[MACE-MPA-0 (machine-learned potential)] LaMg2Al3 (P6/mmm): formation energy = -0.20 eV/atom
[PBE+U] perovskite CrTlO3: formation energy = -1.69 eV/atom